Computed values

PbCo2F6 (P-31m) / BLYP / largest spin moment on one atom: 2.674 μB
zirconium titanium tin sulfide ZrTiSnS6 (#156), Ti-site Ta (TaTi), sublattice concentration 1/4 / TASK / largest spin moment on one atom: 0.301 μB